Computed values

YRhPdZn (space group F-43m), (110) surface, 11.4 Å film
functional: HSE06
mean density of states in a window of roughly ±0.2 eV centred on EF: 0.322 states/eV per atom

Nb2TiC3 (space group No. 12), neutral Ti-on-Nb antisite defect (site 2 of 3), simulation box of 36 atoms
functional: r2SCAN
average outward movement of the atoms coordinating the defect site: -0.024 angstrom
maximum host-atom displacement: 0.025 angstrom

Ti2GeN (space group No. 166), neutral Ti-site vacancy, 28-atom cell, chemical potentials of the pure elements
functional: r²SCAN+rVV10
E_form: 2.0 eV

PdNiZnIn (space group F-43m), (110) surface, 4.3 Å film
functional: vdW-DF-cx
theoretical energy band gap: 0.0 eV

Zr2Ni2GaSb (space group No. 122)
functional: PBEsol
heat of formation: -0.8 eV/atom

Co2Pd3Ni (space group Cm), Ga substituting for Ni, 1 in 6
functional: vdW-DF2
mean density of states in a window of roughly ±0.4 eV centred on EF: 1.227 states/eV per atom
spin polarization near the Fermi level: -63.07 %
M_tot per cell: 28.95 μ_B
maximum spin magnetic moment on a single atom: 1.852 μ_B

akimotoite (MgSiO3) (space group R-3), Cr substituting for Si, 1 in 8
functional: LDA+U
M_tot per cell: 2.001 μ_B
maximum spin magnetic moment on a single atom: 2.181 μ_B

HfTiZnGa (100) surface (space group No. 119), thickness t = 8.2 Å
functional: TM
remark: doubtful: it includes the strain energy of another functional's geometry
E_surf: 2.1 J m⁻²

CoRh3As4P4 (space group No. 1)
functional: r²SCAN0
lowest photon energy hν with α ≥ 10 μm⁻¹: 2.113 eV
reflectance R at λ = 589 nm: 45.14 %
589 nm refractive index: 5.053
extinction coefficient κ (λ = 589 nm): 0.451
193 nm refractive index: 1.932
extinction coefficient κ (λ = 193 nm): 2.967

NaGaPH (space group No. 36)
functional: r2SCAN
remark: doubtful
average electron effective mass: 0.32 m₀

LuScNiGa (space group No. 139)
functional: SevenNet-0 (machine-learned potential)
compression modulus: 78 GPa

Ti4Fe3RuAl8 (space group No. 215)
functional: WC
remark: doubtful: it includes the strain energy of another functional's geometry
heat of formation: -0.4 eV/atom

Ir3Se2Te4 (100) surface (space group No. 12), thickness t = 9.7 Å
functional: BLYP
mean density of states in a window of roughly ±0.2 eV centred on EF: 0.574 states/eV per atom

Ti2AlC (11-20) surface (space group No. 160), thickness t = 4.5 Å
functional: HSE06
theoretical energy band gap: 0.0 eV
measured: bulk Ti2AlC (MAX phase): band gap = 0 eV (metallic, no gap)

rock-salt tin(II) telluride (space group No. 225), Pt on the Sn site, substituted fraction x = 1/16
functional: r2SCAN
a-axis length: 6.305 angstrom
average of the 6 shortest interatomic distances from the doping site: 2.887 angstrom
relative variation of the volume per atom: -3.069 %

cesium tin(IV) chloride (space group No. 164), neutral native Cs interstitial, simulation box of 27 atoms
functional: PBEsol
remark: doubtful: the moment doesn't fit the electron count, so bands are partly filled on this k-mesh
M_tot per cell: 0.750 μ_B
maximum spin magnetic moment on a single atom: 0.200 μ_B

palladium selenite (space group No. 12), 2D sheet, 2L
functional: optB88-vdW
directionally averaged hole effective mass (harmonic mean): 1.731 m₀

Ba4BiTeO (space group No. 11), neutral Bi-site vacancy, simulation box of 28 atoms
functional: r2SCAN
average outward movement of the atoms coordinating the defect site: -0.010 angstrom
maximum host-atom displacement: 0.255 angstrom

MgZr2Au3, (101) film, about 12 Å thick ({301} on the underlying tetragonal axes)
functional: HISS
theoretical energy band gap: 0.0 eV

MgCoNi2C (space group No. 123)
functional: PBEsol
mean density of states in a window of roughly ±0.4 eV centred on EF: 0.645 states/eV per atom

Ba5Pd2Bi (space group No. 69), neutral Bi-on-Pd antisite defect, 32-atom cell, chemical potentials of the pure elements
functional: r2SCAN
E_form: -1.5 eV

RbK2NbO4 (space group No. 121)
functional: HISS
theoretical min. direct gap: 5.941 eV

SnPd15Te16 (space group No. 164)
functional: r2SCAN
mean density of states in a window of roughly ±0.4 eV centred on EF: 0.517 states/eV per atom

Mo2CoB2 (space group Immm), (100) surface, 9.4 Å film
functional: HSE06
theoretical energy band gap: 0.0 eV